DFT results

Calculations on a dilute solid solution of copper in TaW [Cmmm, No. 65] with r2SCAN meta-GGA yield a ΔH_sol(Cu) of 1.35 eV, a heat of solution of copper at its solubility limit of 1.35 eV, a Cu impurity relaxation volume Ω_rel of -2.5 Å^3 and an enthalpy of solution at saturation relative to that from the pure element of 0.00 eV.
Calculations on a dilute Cu solute in Nb2B3 [Cmcm] with r2SCAN meta-GGA yield a ΔH_sol(Cu) of 1.09 eV, a heat of solution of copper at its solubility limit of 1.09 eV, a Cu impurity relaxation volume Ω_rel of 7.7 Å^3 and an enthalpy of solution at saturation relative to that from the pure element of 0.00 eV.
With r2SCAN meta-GGA, we obtain for a dilute solid solution of copper in GaZr4N3 [P63/mmc, No. 194] a ΔH_sol(Cu) of 0.62 eV, a heat of solution of copper at its solubility limit of 0.71 eV, a Cu impurity relaxation volume Ω_rel of -1.0 Å^3 and an enthalpy of solution at saturation relative to that from the pure element of 0.09 eV.
Calculations on a dilute solid solution of copper in CoIr2 [Immm, No. 71] with r2SCAN meta-GGA yield a ΔH_sol(Cu) of 0.32 eV, a heat of solution of copper at its solubility limit of 0.32 eV, a Cu impurity relaxation volume Ω_rel of 0.8 Å^3 and an enthalpy of solution at saturation relative to that from the pure element of 0.00 eV.
With r2SCAN meta-GGA, we obtain for a dilute solid solution of copper in alpha-Zr5Si4 a ΔH_sol(Cu) of 0.85 eV, a heat of solution of copper at its solubility limit of 1.04 eV, a Cu impurity relaxation volume Ω_rel of 0.8 Å^3 and an enthalpy of solution at saturation relative to that from the pure element of 0.19 eV.
With r2SCAN meta-GGA, we obtain for a dilute Cu solute in Ti6CN2 [P42/mnm] a ΔH_sol(Cu) of 2.51 eV, a heat of solution of copper at its solubility limit of 2.86 eV, a Cu impurity relaxation volume Ω_rel of 12.4 Å^3 and an enthalpy of solution at saturation relative to that from the pure element of 0.35 eV.
Calculations on a dilute solid solution of copper in NbSi [Cmcm, No. 63] with r2SCAN meta-GGA yield a ΔH_sol(Cu) of -0.03 eV, a heat of solution of copper at its solubility limit of 0.25 eV, a Cu impurity relaxation volume Ω_rel of -0.5 Å^3 and an enthalpy of solution at saturation relative to that from the pure element of 0.28 eV.
Calculations on a dilute solid solution of copper in ordered Ta2.5Nb0.5C2 [C2/m, No. 12] with r2SCAN meta-GGA yield a ΔH_sol(Cu) of 2.30 eV, a heat of solution of copper at its solubility limit of 2.30 eV, a Cu impurity relaxation volume Ω_rel of -2.2 Å^3 and an enthalpy of solution at saturation relative to that from the pure element of 0.00 eV.
Calculations on a dilute solid solution of copper in ordered Hf1.5Zr0.5N [C2/m, No. 12] with r2SCAN meta-GGA yield a ΔH_sol(Cu) of 1.89 eV, a heat of solution of copper at its solubility limit of 2.43 eV, a Cu impurity relaxation volume Ω_rel of 10.8 Å^3 and an enthalpy of solution at saturation relative to that from the pure element of 0.54 eV.
With r2SCAN meta-GGA, we obtain for a dilute solid solution of copper in Ta4Nb2C5 [C2/m, No. 12] a ΔH_sol(Cu) of 2.60 eV, a heat of solution of copper at its solubility limit of 2.60 eV, a Cu impurity relaxation volume Ω_rel of 8.2 Å^3 and an enthalpy of solution at saturation relative to that from the pure element of 0.00 eV.
Calculations on a dilute solid solution of copper in Fe3Ir2 [C2/m, No. 12] with r2SCAN meta-GGA yield a ΔH_sol(Cu) of 0.24 eV, a heat of solution of copper at its solubility limit of 0.24 eV, a Cu impurity relaxation volume Ω_rel of 0.1 Å^3 and an enthalpy of solution at saturation relative to that from the pure element of 0.00 eV.
Calculations on a dilute solid solution of copper in FeCo8 [I4/mmm, No. 139] with r2SCAN meta-GGA yield a ΔH_sol(Cu) of 0.06 eV, a heat of solution of copper at its solubility limit of 0.06 eV, a Cu impurity relaxation volume Ω_rel of -0.4 Å^3 and an enthalpy of solution at saturation relative to that from the pure element of 0.00 eV.
With r2SCAN meta-GGA, we obtain for a dilute solid solution of copper in Ru3Rh [Pmmn, No. 59] a ΔH_sol(Cu) of 0.53 eV, a heat of solution of copper at its solubility limit of 0.53 eV, a Cu impurity relaxation volume Ω_rel of -1.5 Å^3 and an enthalpy of solution at saturation relative to that from the pure element of 0.00 eV.
Calculations on a dilute solid solution of copper in Ir7Al [Fm-3m, No. 225] with r2SCAN meta-GGA yield a ΔH_sol(Cu) of 0.15 eV, a heat of solution of copper at its solubility limit of 0.35 eV, a Cu impurity relaxation volume Ω_rel of -1.2 Å^3 and an enthalpy of solution at saturation relative to that from the pure element of 0.20 eV.
With r2SCAN meta-GGA, we obtain for a dilute solid solution of copper in ordered Ta0.5Nb0.5C [R-3m, No. 166] a ΔH_sol(Cu) of 2.67 eV, a heat of solution of copper at its solubility limit of 2.67 eV, a Cu impurity relaxation volume Ω_rel of 8.2 Å^3 and an enthalpy of solution at saturation relative to that from the pure element of 0.00 eV.
With r2SCAN meta-GGA, we obtain for a dilute solid solution of copper in NbB3 [C2/c, No. 15] a ΔH_sol(Cu) of 0.56 eV, a heat of solution of copper at its solubility limit of 0.56 eV, a Cu impurity relaxation volume Ω_rel of -1.5 Å^3 and an enthalpy of solution at saturation relative to that from the pure element of 0.00 eV.
With r2SCAN meta-GGA, we obtain for a dilute solid solution of copper in V5Co [Cmmm, No. 65] a ΔH_sol(Cu) of 0.29 eV, a heat of solution of copper at its solubility limit of 0.29 eV, a Cu impurity relaxation volume Ω_rel of 2.3 Å^3 and an enthalpy of solution at saturation relative to that from the pure element of 0.00 eV.
With r2SCAN meta-GGA, we obtain for a dilute solid solution of copper in Hf5BN4 [I4/m, No. 87] a ΔH_sol(Cu) of 2.30 eV, a heat of solution of copper at its solubility limit of 2.46 eV, a Cu impurity relaxation volume Ω_rel of 10.9 Å^3 and an enthalpy of solution at saturation relative to that from the pure element of 0.16 eV.
Calculations on a dilute Cu solute in Hf3MnCo8 [R3m] with r2SCAN meta-GGA yield a ΔH_sol(Cu) of 0.01 eV, a heat of solution of copper at its solubility limit of 0.10 eV, a Cu impurity relaxation volume Ω_rel of -5.5 Å^3 and an enthalpy of solution at saturation relative to that from the pure element of 0.09 eV.
Calculations on a dilute solid solution of copper in Hf8C4N [R-3m, No. 166] with r2SCAN meta-GGA yield a ΔH_sol(Cu) of 1.67 eV, a heat of solution of copper at its solubility limit of 2.20 eV, a Cu impurity relaxation volume Ω_rel of 9.8 Å^3 and an enthalpy of solution at saturation relative to that from the pure element of 0.54 eV.
Calculations on a dilute solid solution of copper in ZrTi5C3 [C2/m, No. 12] with r2SCAN meta-GGA yield a ΔH_sol(Cu) of 1.70 eV, a heat of solution of copper at its solubility limit of 2.08 eV, a Cu impurity relaxation volume Ω_rel of 12.5 Å^3 and an enthalpy of solution at saturation relative to that from the pure element of 0.38 eV.
Calculations on a dilute solid solution of copper in Zr7N8 [P-1, No. 2] with r2SCAN meta-GGA yield a ΔH_sol(Cu) of 1.41 eV, a heat of solution of copper at its solubility limit of 1.41 eV, a Cu impurity relaxation volume Ω_rel of 1.2 Å^3 and an enthalpy of solution at saturation relative to that from the pure element of 0.00 eV.
With r2SCAN meta-GGA, we obtain for a dilute solid solution of copper in Hf4BN3 [Pm-3m, No. 221] a ΔH_sol(Cu) of 1.88 eV, a heat of solution of copper at its solubility limit of 2.10 eV, a Cu impurity relaxation volume Ω_rel of 7.1 Å^3 and an enthalpy of solution at saturation relative to that from the pure element of 0.22 eV.
Calculations on a dilute solid solution of copper in GaTi3N2 [P63/mmc, No. 194] with r2SCAN meta-GGA yield a ΔH_sol(Cu) of 0.52 eV, a heat of solution of copper at its solubility limit of 0.52 eV, a Cu impurity relaxation volume Ω_rel of -0.4 Å^3 and an enthalpy of solution at saturation relative to that from the pure element of 0.00 eV.